Calculated properties

film of Pt on Ga₂AsP(001) by r2SCAN with HSE06 band edges (remark: this method failed a lab check: a barrier's change between two contacts on one III–V crystal; this method failed a lab check: a barrier's change between two nitrides or other such compounds on Si or Ge) -> electron Schottky barrier 1.23 eV, hole Schottky barrier 0.581 eV
Pm3̄m SrMg(110)/R3̄c Al₂O₃(0001) by r2SCAN+rVV10 with HSE06 band edges (remark: this method failed a lab check: a barrier's change between two metals on one substrate) -> electron Schottky barrier 3.39 eV, hole Schottky barrier 4.80 eV